Calculated properties

formula; system; functional; remark; ¹⁷O quadrupole coupling constant (C_Q) [MHz]
amorphous InGaZnO4 (cooled at 270 K/ps); "O atom (bonded to 1 In, 1 Ga and 2 Zn; 3.09 Å from the defect) at interstitial H (charge -1; as H on metal; nearest metals Ga at 1.6 Å, Zn at 2.3 Å, Zn at 2.5 Å, In at 3.1 Å and Ga at 3.1 Å)"; LAK on r²SCAN geometries; "such values missed their lab check; a learned potential made the glass; usually not the lowest form at this charge"; 2.61